Simulation summary

Within DFT (r2SCAN), Al$_{2}$K$_{2}$As$_{2}$O$_{7}$ (P-3m1) is found to have an energy above hull of 0.0 meV/atom, a cohesive energy of 4.99 eV/atom and a density of 3.09 g/cm³. The 121Sb Mössbauer spectrum of La$_{5}$SbTe$_{5}$ (C2/m) was studied in r²SCAN+rVV10, where its isomer shift against InSb (Sb) equals 1.18 mm/s, its quadrupole coupling (Sb) equals -0.95 mm/s, its field gradient Vzz (Sb) equals 2.16 ×10²¹ V/m² and its field gradient's asymmetry (Sb) equals 0.32.